*CH2C(CH)O → *CH2C(C)O + *H over Ru(10-11) by harmonic transition-state theory on RPBE//rev-vdW-DF2 -> 200 °C forward rate constant, log10(k/s⁻¹) 10.4, 300 °C forward rate constant, log10(k/s⁻¹) 11.0, 400 °C forward rate constant, log10(k/s⁻¹) 11.4, log10 of the site-normalized backward rate constant in s⁻¹ at unit coverages, 300 °C 6.6